With r²SCAN+rVV10, we obtain for orthorhombic AcLa7O8Se2Te2 in #38 a heat of formation of -3.37 eV per atom.
Calculations on monoclinic Cd2Cs2Te3 in #15 with r²SCAN+rVV10 yield a heat of formation of -0.91 eV per atom.